Calculated properties

r2SCAN+rVV10 run on SiH4 on the hydroxylated (001) facet of monoclinic-phase ZrO2 bearing 7.5 bridging OH nm⁻², coverage 0.93 per nm², intact finished: smallest interatomic distance between non-bonded adsorbate H and surface Zr atoms = 2.82 angstrom, largest change in Si-H bond length on adsorption = 0.012 angstrom